Computed values

| Compound | Symmetry | Case | Theory | Remark | Result |
|---|---|---|---|---|---|
| amorphous In-Ga-Zn oxide (In:Ga:Zn = 3:1:1) | - | O atom (bonded to 2 In, 1 Ga and 1 Zn; 3.29 Å from the defect) at an O vacancy (charge 0; the missing O was bonded to 2 In and 1 Zn; nearest metals In at 1.7 Å, Zn at 1.8 Å, In at 1.9 Å, In at 3.3 Å and Zn at 3.3 Å) | DFT (r2SCAN) | such values missed their lab check; a learned potential made the glass; it may ionize in a larger cell; includes a lasting rearrangement of the glass | quadrupole coupling C_Q of ¹⁷O -2.48 MHz; field-gradient asymmetry η 0.61 |
| α-quartz SiO2 | P3221 | Ge on Si's site next to interstitial O, charge -1, spin 1/2, about C1 symmetry, nucleus: O with 1 Si at 1.60 Å and 1 Ge at 1.76 Å, 2.65 Å from the atom with the most spin | r2SCAN on HSE06 geometries | - | quadrupole coupling eQVzz/h of ¹⁷O -6.26 MHz; net spin on the atom (in its Voronoi cell) -0.004 electrons |
| gaseous Al(MeCp)Me⁺ | - | singlet, cation of: methyl(methylcyclopentadienyl)aluminium | ωB97X-D3(BJ) | - | zero-point energy 4.077 eV |
| gas-phase reaction Al(CH3CH(CH2)CH3)I2 → AlI2 + CH3CH(CH2)CH3 | - | - | ωB97M-V//PBE0-D3(BJ) | not checked against measurements | reaction enthalpy at 298 K 326.2 kJ/mol |